r²SCAN gives migration of the nitrogen interstitial in molybdenum hemicarbide (space group Pbcn) (N substitutional on a C site by kick-out in the ground state, highest saddle of [001] migration, N coordinated by 4 Mo) a shortest nitrogen-molybdenum distance of 1.89 angstrom, a distance from N to the nearest ideal Mo lattice site of 1.48 angstrom and a jump length λ of the nitrogen atom of 1.60 angstrom.